Computed values

Q: What does DFT-r2SCAN give for interstitial B diffusion in beta-Si3N4 (path: the lowest for long-range travel along one line, charge +1) (remark: not checked against measurements)?
A: The E_m is 0.88 eV, the migration volume (positive if pressure raises the barrier) is 6.5 Å3, the strain derivative of the migration barrier for biaxial strain in the (001) plane (tensile positive) is -232 meV/%, the lowest (signed) strain coefficient of the migration energy among orientations, under uniaxial tension along [100] is -183 meV/% and the max. dE_m/dε over orientations (uniaxial stress ∥ [100], tensile ε > 0) is 69 meV/%.

Q: What does rev-vdW-DF2 give for Mg substituting for one Si atom at a depth of 2.7 Å in Si-terminated IrSi(011) (indices refer to a cell with b < a < c)?
A: The vertical offset of Mg above the highest atoms of the clean substrate is -2.47 Å, the off-site displacement of Mg is 0.24 Å, the distance from the magnesium atom to its nearest iridium neighbor is 2.53 Å, the distance from the magnesium atom to its nearest silicon neighbor is 2.84 Å, the Bader charge on Mg is 1.51 e and the largest atomic displacement in the host lattice is 0.39 Å.

Q: What does rev-vdW-DF2 give for adsorbed RuO on Al-terminated RuAl(100) (remark: this method missed its lab check)?
A: The formation energy, ΔE_form, using solid Ru, H2O gas and H2 gas as references is 0.86 eV.

Task: estimate the LAK on r²SCAN geometries result for an O atom (bonded to 2 In and 2 Zn; 3.85 Å from the defect) at interstitial H (charge -1; as H on metal; nearest metals In at 1.9 Å, In at 2.0 Å, In at 2.2 Å, In at 3.2 Å and Zn at 3.3 Å) in amorphous InZnO_x (In/Zn = 5/1) (remark: such values missed their lab check; a learned potential made the glass; usually not the lowest form at this charge; the sign means little, as η is near 1).
Answer: nuclear quadrupole coupling constant C_Q of ¹⁷O -2.23 MHz

Q: What does DFT-r2SCAN give for an O atom (bonded to 1 In and 3 Zn; 2.45 Å from the defect) at an O vacancy holding two H (charge +2; as one H on metal and a hydroxyl; the missing O was bonded to 2 In and 2 Zn; nearest metals In at 2.0 Å, Zn at 2.1 Å, In at 2.7 Å, Zn at 3.3 Å and Zn at 3.4 Å) in amorphous InZnO_x (In/Zn = 2/1) (remark: not checked against measurements; a learned potential made the glass; without the cell's charged background, about 0.2 eV higher per unit of positive charge; with the core hole its sign may differ)?
A: The initial-state O 1s core-level binding energy shift relative to the O average in the defect-free film is 0.07 eV and the defect-induced initial-state shift in the O 1s binding energy of the same atom is -0.10 eV.

Q: What does transition-state theory on ωB97M-V//r²SCAN+rVV10 give for the reaction Mo(CO)6 → Mo(CO)5* + CO at a full inhibitor layer of (dimethylamino)trimethylsilane (bound by SiMe3(NMe2) + H* → SiC3H9* + C2H7N; 2.8 per nm²) on amorphous SiO2 with 4.1 OH per nm² (1.45 nm² cell, gas at 10 Pa) (remark: not checked against measurements; one patch of a glass that a learned potential made; the slab has a lower form; with estimated vibrations)?
A: The log10 of the site-normalized net reaction rate in s⁻¹ at 150 °C, with competing channels neglected is -17.1, the log10 of the site-normalized net reaction rate in s⁻¹ at 250 °C, with competing channels neglected is -13.9 and the log10 of the site-normalized net reaction rate in s⁻¹ at 350 °C, with competing channels neglected is -11.7.

Task: estimate the ωB97M-V/SMD//B3LYP-D4 with 12 explicit outer waters and a learned potential's vibrations result for the aqueous conversion of [Ce(NH2O)(H2O)6]²⁺ (dodecahedral, doublet, ligand bound by 1 O on N and 1 amine N) to [Ce(NH2O)(H2O)7]²⁺ (capped square antiprismatic, doublet, ligand bound by 1 O on N and 1 amine N) (balanced by liquid water; ligand, in any protonation state: hydroxylamine) (remark: not checked against measurements; unsure by about 10 kJ/mol).
Answer: standard ΔG at 25 °C 3.0 kJ mol⁻¹

Q: What does HSE06 on r²SCAN geometries give for an In atom (neighbours O at 2.09, 2.16, 2.18, 2.35 and 2.39 Å; nearest metal In at 3.15 Å; 2.32 Å from the defect) at an O vacancy (charge +1; the missing O was bonded to 3 In and 1 Ga; nearest metals In at 2.3 Å, Ga at 2.3 Å, In at 2.4 Å, In at 2.5 Å and In at 3.6 Å) in amorphous InGaZnO4 of low density (4.75 g/cm³) (remark: a learned potential made the glass; this form is never the stable one in HSE06)?
A: The atomic s spin population ρ_s in the PAW sphere is 0.039 electrons, the l = 1 projected spin population in the atom's PAW augmentation sphere is 0.036 electrons and the d contribution to the atomic spin moment inside the PAW sphere is 0.010 electrons.

Q: What does r²SCAN+rVV10 give for Ce-doped t-ZrO2 (P42/nmc, 6.25% Ce on cation sites) (zero stress, one Zr30Ce2O64 special quasirandom structure (SQS))?
A: The effective coordination number of Ce is 7.6, the mean interatomic distance from Ce to its bonded neighbors is 2.293 Å, the effective coordination number of Zr is 6.7, the mean interatomic distance from Zr to its bonded neighbors is 2.159 Å, the effective coordination number of O is 3.4 and the mean interatomic distance from O to its bonded neighbors is 2.166 Å.

Q: What does r²SCAN ΔSCF on r²SCAN+rVV10 geometries give for a Si atom (in C3H9Si; bonded to 3 C, and to O of the surface) of the adsorbed product of the step SiMe3(NMe2) → SiMe3* + NMe2* on pristine monoclinic ZrO2(-111) (coverage 0.75 × 10¹⁴ cm⁻²) (remark: its lab check passed, but had no case like this; the product may have lower forms)?
A: The E_B(Si 2p3/2) (adsorbate-free surface E_vac = 0, calibrated to one experimental line) is 105.90 eV.

Task: estimate the DD-PBE0 result for interstitial O in amorphous In-Ga-Zn oxide (In:Ga:Zn = 2:1:1) (at a site where it rests at charge 0 as a peroxide ion, with O bonded to In at 2.25 Å, In at 2.30 Å, In at 2.63 Å, and O bonded to In at 2.18 Å, In at 2.29 Å, In at 2.30 Å) (remark: a learned potential made the glass; not checked against measurements, and a related check on crystals missed; one site in one model; includes a lasting rearrangement of the glass).
Answer: E_c − ε(0/-2) 1.40 eV and ε(0/-2) − E_v 1.71 eV

Q: What does ωB97X-D3(BJ) give for gaseous B(OEt)2⁺ (singlet, cation of: diethoxoboron)?
A: The ZPE is 3.986 eV.

Q: What does r²SCAN-D4//ωB97X-D3(BJ) give for electron-impact cracking of SbO2Br gas to SbO2⁺ + Br + 2e⁻ (remark: not checked against measurements; a ground state's spin is unsure)?
A: The 0 K thermochemical threshold energy is 12.13 eV.

Task: estimate the DFT-r2SCAN result for an O atom (bonded to 3 In; 2.41 Å from the defect) at interstitial H (charge -1; as a hydroxyl; nearest metals In at 2.7 Å, In at 2.7 Å, In at 2.7 Å, In at 2.8 Å and In at 2.9 Å) in amorphous InGaO_x (In/Ga = 3/1) (remark: not checked against measurements; a learned potential made the glass; it may ionize in a larger cell; metals trap two of the electrons, and in HSE06 such forms are almost never as stable as charge +1; without the cell's charged background, about 0.2 eV higher per unit of positive charge; with the core hole its sign may differ).
Answer: initial-state O 1s core-level binding energy shift relative to the O average in the defect-free film -0.78 eV and defect-induced initial-state shift in the O 1s binding energy of the same atom -0.21 eV

Q: What does CCSD(T)//ωB97X-D3(BJ) give for the gas-phase dissociative electron attachment e⁻ + SnMeCl3 → SnMeCl2⁻ + Cl (remark: not checked against measurements)?
A: The 0 K thermochemical threshold energy is 0.64 eV.

Q: What does TASK on r²SCAN geometries give for beta-Ga2O3 (C2/m) containing 1.6×10²¹ thallium atoms per cubic centimeter in place of 4.17% of its gallium atoms (neutral dopant in a periodic supercell, site coordinated by 6 O, undoped r2SCAN lattice parameters, C_s site symmetry, without SOC) (remark: the same calculation in HSE06 missed its lab check)?
A: The calculated energy gap change due to doping, between the band edges of host character is -0.276 eV.

Task: estimate the DFT-r2SCAN result for substitutional Ag on the Si site in NiSi [Pnma, #62].
Answer: Bader charge on Ag -0.08 e, magnetic moment on the Ag atom 0.0 Bohr magnetons, Ω_rel 5.8 Å3, minimum Ag-Ni distance 2.49 Å and minimum Ag-Si distance 2.66 Å

Task: estimate the transition-state theory on optB88-vdW//r²SCAN+rVV10 result for the reaction [I]* + HfCl4 → Cl* + [I]HfCl3* at a full inhibitor layer of iodoethane (bound by EtI → C2H5* + I*; 1.7 per nm²), less one molecule per cell, on amorphous HfO2 surface with an OH density of 6.7 nm⁻² (in-plane cell area 1.19 nm², pressure of the gas 10 Pa) (remark: not checked against measurements; one patch of a glass that a learned potential made; with estimated vibrations).
Answer: log10 of the first-order rate constant for reaction of the adsorbed species, in s⁻¹, at 250 °C -6.0

Task: estimate the r²SCAN+rVV10 result for the reaction O-H* + Ru(EtCp)(NC4H4) → O-Ru(EtCp)* + pyrrole (Ru(EtCp)(NC4H4) = (ethylcyclopentadienyl)(pyrrolyl)ruthenium) on a-WO3 surface (4.1 OH nm⁻²) representing the native oxide of tungsten (surface cell area 1.46 nm²) (remark: this method missed its lab check on barriers; one patch of a glass that a learned potential made).
Answer: energy barrier with respect to the adsorbed state 0.54 eV and saddle-point energy relative to the isolated reactants -0.99 eV

Q: What does r²SCAN-D4/SMD//B3LYP-D4 give for aqueous Si–N cleavage of the SiF3-NHSiH3 cluster model of SiN_x with water as the reactant and H3PO4 as the promoter (associative pathway, 3 additional explicit waters, etchant concentration 1 mol/L) (remark: this method missed its lab check)?
A: The ΔG_RC relative to isolated reactants (T = 25 °C) is 13.5 kJ mol⁻¹, the G(first intermediate, adduct) − G(separated reactants) at 25 °C is 3.9 kJ mol⁻¹, the ΔG(TS2, 2 H transfers) vs. separated reactants at 25 °C is 19.1 kJ mol⁻¹, the Gibbs free energy of the second intermediate (adduct) relative to the separated reactants at 25 °C is -20.4 kJ mol⁻¹, the relative Gibbs energy of the third transition state (Si-O bond formation, 25 °C, separated reactants = 0) is -0.1 kJ mol⁻¹ and the relative free energy ΔG of the adduct INT3 at 25 °C with the separated reactants as reference is -28.5 kJ mol⁻¹.

Task: estimate the DD-PBE0 on HSE06 geometries result for the complex formed by substitutional P on the Si site and a C vacancy in 4H-SiC (4H polytype, charge 0, spin 1/2, on the quasi-cubic site of C and the quasi-cubic site of Si, about Cs symmetry, nucleus: Si with 3 C at 1.89 Å, with the most spin) (remark: the isotropic part lacks core polarization).
Answer: Si-29 contact hyperfine constant -423 MHz and axial spin-dipolar term b of the ²⁹Si A-tensor (A∥ = a_iso + 2b) -47.7 MHz

Q: What does LAK ΔSCF on r²SCAN geometries give for a Ga atom (neighbours O at 1.87, 1.88, 1.92, 1.94 and 2.22 Å; nearest metal Ga at 2.81 Å; 2.31 Å from the defect) at an O vacancy (charge +2; the missing O was bonded to 3 Ga; nearest metals Ga at 2.2 Å, Ga at 2.3 Å, Ga at 2.7 Å, Ga at 3.3 Å and Ga at 3.8 Å) in am-Ga2O3 (remark: not checked against measurements; a learned potential made the glass; without the cell's charged background, about 0.2 eV higher per unit of positive charge)?
A: The ΔBE(Ga 2p) relative to the Ga mean in the defect-free film is 0.54 eV.

Q: What does harmonic transition-state theory on rev-vdW-DF2 give for the elementary step C2H2_ad → 2 CH_ad on Ir(111) with a C precoverage of 3.9 × 10¹⁴ atoms/cm² (supercell area of 1.03 nm²) (remark: this method missed its lab check on clean surfaces' barriers; the search may have missed a lower arrangement of the layer; the barrier may be far too high, as the top wasn't joined to the reactant; any barrier to entering the layer is left out; no saddle, as the path falls straight to the products)?
A: The log10(reaction probability per collision from the gas) at 300 °C, site blocking by the layer ignored is 0.0.

Task: estimate the r²SCAN+rVV10//rev-vdW-DF2 result for the reaction TiI4* + Si* → TiI3* + SiI* on Si-terminated C54-TiSi2(111) (remark: this method puts whole depositions too far uphill; the surface itself rearranges).
Answer: reaction energy with each species adsorbed separately -0.54 eV

Task: estimate the optB88-vdW//rev-vdW-DF2 result for the TaCl5* + Si* -> TaCl4* + SiCl* step on the Si-terminated TaSi2(10-12) slab (remark: this method puts whole depositions too far uphill).
Answer: reaction energy with each species adsorbed separately -0.21 eV

Task: estimate the r²SCAN+rVV10//rev-vdW-DF2 result for CCN* → CN* + C* on Si-terminated CoSi2(111) (remark: the same calculation in rev-vdW-DF2 missed its lab check).
Answer: intrinsic activation energy of the surface step, from the adsorbed reactant 1.04 eV

Task: estimate the CCSD(T)//ωB97X-D3(BJ) result for MoO2Br2 + NH3 → MoO(NH2)(OH)Br2 (addition, gas phase) (remark: not checked against measurements).
Answer: Δ_rH(298 K) 33.5 kJ mol⁻¹

Q: What does DFT-r2SCAN give for C interstitial at the Σ3 (112)[1-10] symmetric tilt grain boundary in CsCl-type NiAl (solute concentration at the boundary of 1 atom/0.80 nm²) (remark: not checked against measurements)?
A: The E_seg,min (bulk interstitial reference in NiAl, negative = bound) is -1.19 eV.

Task: estimate the DFT-r2SCAN result for interfacial C at coincident Ir(111)/Ti(0001) (one solute per 1.02 nm² of interface, lattice-matched at 16:13 surface cells with a 13.9° twist, mismatch strain of 2.7% and 2.7% taken up by Ti) (remark: this method missed its lab check; an idealized interface, with no sites tried inside the Ti; the interface's composition is only metastable; a lower structure may exist; the conductor would break within itself first).
Answer: Rice-Wang embrittlement energy per solute atom, signed negative for embrittlers and positive for cohesion enhancers, solute ending up on the Ir fracture surface 0.03 eV and ΔW_sep (solute on the Ir fracture surface) 0.00 J/m²

Q: What does TASK on r²SCAN geometries give for the P42/mnm phase of SnO2 containing 1.1×10²¹ tungsten atoms per cm³ in place of 4.17% of its tin atoms (without spin-orbit coupling, periodic arrangement of neutral dopant atoms, undoped bulk r2SCAN cell dimensions) (remark: not checked against measurements; dopant states pin the Fermi level, so the carrier count is an estimate)?
A: The mean energy of the second-lowest majority-spin W d level in the conduction band (above the valence band edge) is 4.06 eV, the bottom of the second-lowest majority-spin W d level in the conduction band (above the valence band edge) is 4.04 eV, the top of the second-lowest majority-spin W d level in the conduction band (above the valence band edge) is 4.08 eV, the filling of the second-lowest majority-spin W d level in the conduction band is 0.0 % and the share on W of the second-lowest majority-spin W d level in the conduction band is 71 %.

Q: What does r²SCAN+rVV10 give for the reaction Ru(EtCp)2 → C14H17Ru* + H* (by C-H scission; Ru(EtCp)2 = bis(ethylcyclopentadienyl)ruthenium) at a full inhibitor layer of diethyl sulfide (bound by Et2S → C4H9S* + ½ H2; 2.7 per nm²), less one molecule per cell, on clean Cu(111) (surface cell area 1.48 nm²) (remark: not checked against measurements; the inhibitors move aside, over an unknown barrier)?
A: The saddle-point energy relative to the isolated reactants is 0.29 eV, the energy barrier with respect to the adsorbed state is 1.35 eV, the shift of the transition-state energy by the inhibitor, inhibited less uninhibited surface, each at its best site is 0.33 eV and the ΔE_rxn (separated reactants → adsorbed products) is -0.61 eV.

Task: estimate the DFT-HSE06 result for C at an interstitial site in corundum (Al2O3) (charge +3, spin 1/2, about C1 symmetry, nucleus: Al with 6 O at 1.75 to 2.17 Å, 2.43 Å from the atom with the most spin) (remark: a lower, rearranged state exists; the isotropic part lacks core polarization).
Answer: a_iso(²⁷Al) 16.3 MHz and b(²⁷Al) = (A_∥ − A_iso)/2 1.40 MHz